Calculated properties

| formula | symmetry | method | magnetization [T] | spin polarization ratio at the Fermi level [%] |
|---|---|---|---|---|
| K₃Ce₃CdS₈ | C2/m | r2SCAN+rVV10 | 0.027 | 100 |
| Sr3ReO6 | P21/c | r²SCAN | 0.079 | 100 |